Relaxed structures from a DFT study of the reaction CO* → C* + O* on Al/Co-terminated CoAl(110) precovered with 6.6 AlCl per nm²

They can include metastable forms and reference structures, such as a clean host or a free molecule. Learned potentials proposed many of the starting structures, and made any amorphous part.

A slab (Al38Cl6Co32), relaxed in rev-vdW-DF2 with the first 32 atoms held:
76
Lattice="9.8332 0 0 -3.2777 9.2708 0 0 0 22.5" pbc="T T F"
Al 0 0 6
Co 2.458 0 6
Al 4.917 0 6
Co 7.375 0 6
Co -0.819 2.318 6
Al 1.639 2.318 6
Co 4.097 2.318 6
Al 6.555 2.318 6
Al -1.639 4.635 6
Co 0.819 4.635 6
Al 3.278 4.635 6
Co 5.736 4.635 6
Co -2.458 6.953 6
Al 0 6.953 6
Co 2.458 6.953 6
Al 4.917 6.953 6
Co 0.819 1.159 8.007
Al 3.278 1.159 8.007
Co 5.736 1.159 8.007
Al 8.194 1.159 8.007
Al 0 3.477 8.007
Co 2.458 3.477 8.007
Al 4.917 3.477 8.007
Co 7.375 3.477 8.007
Co -0.819 5.794 8.007
Al 1.639 5.794 8.007
Co 4.097 5.794 8.007
Al 6.555 5.794 8.007
Al -1.639 8.112 8.007
Co 0.819 8.112 8.007
Al 3.278 8.112 8.007
Co 5.736 8.112 8.007
Co 7.347 0.019 10.031
Al 1.639 2.317 9.991
Co 4.099 2.316 9.985
Al 6.563 2.317 10.037
Co 8.99 2.316 10.008
Co 0.818 4.637 9.985
Al 3.279 4.636 9.991
Co 5.76 4.637 10.008
Al 8.187 4.636 10.037
Co -2.43 6.933 10.031
Al -0.003 6.959 10.037
Co 2.452 6.976 10.008
Al 4.928 6.969 10.01
Co -0.813 9.248 10.008
Al 1.643 9.264 10.037
Al 6.544 9.254 10.009
Co 0.831 1.174 11.949
Al 3.256 1.177 11.935
Al 0.025 3.462 11.936
Al 4.893 3.49 11.938
Al 1.66 5.776 11.938
Co 4.086 5.777 11.95
Co 5.738 8.113 11.948
Al 8.247 1.124 12.124
Co 5.704 1.181 12.111
Co 2.459 3.477 12.082
Co -0.786 5.771 12.112
Al 6.504 5.828 12.124
Al -1.688 8.148 12.124
Al 3.328 8.073 12.124
Co 7.374 3.475 12.163
Co 0.819 8.11 12.163
Al 1.541 2.178 13.906
Al 3.377 4.775 13.909
Al 4.72 0.146 14.027
Al 6.353 2.45 14.032
Al -1.435 4.498 14.028
Al 0.193 6.805 14.032
Cl 2.894 1.036 15.429
Cl 0.013 3.073 15.431
Cl 4.903 3.877 15.433
Cl 2.022 5.915 15.433
Cl 6.283 0.764 15.697
Cl -1.371 6.177 15.698
